Calculated properties

[AM05] AgZnBi (C2/m, no. 12): density of states within about 0.2 eV of the Fermi level = 0.267 states/eV per atom
[HSE] NiAu3 (P4/mmm, no. 123): calculated band gap = 0.00 eV
[HSE] Cu2ZnSiSSe3 (Cm, no. 8), +1.6% biaxial strain in the (001) plane: calculated smallest direct gap = 1.665 eV, energy relative to the unstrained cell = 2.884 meV/atom, mean in-plane stress, positive in tension = 1.372 GPa
[PET-OMat-S (machine-learned potential)] TiV2Ru (F-43m, no. 216), at 9 GPa: lowest optical phonon at the zone centre (negative if imaginary) = 224.5 cm⁻¹
[r²SCAN] MoGaAs (P4/nmm, no. 129): density of states within about 0.2 eV of the Fermi level = 0.111 states/eV per atom
[N12] SiO2 (P6322): mean electronic relative permittivity = 2.022, long-wavelength refractive index (mean over directions) = 1.422, birefringence (extraordinary less ordinary index) = 0.003 [experiment: SiO2 (amorphous): electronic permittivity = 2.15 (high-frequency dielectric constant); SiO2 (amorphous, fused quartz): refractive index = 1.46 (visible); SiO2 (quartz, P3121): size of the birefringence = 0.009 (approximate value)]
[r²SCAN] Sn2HfGeP4 (Cm, no. 8): volume = 26.4 Å³ per atom
[LDA] Hg3Zn3SeS3Te2 (Cm, no. 8) (remark: doubtful: it includes the strain energy of another functional's geometry): energy of formation = -0.38 eV per atom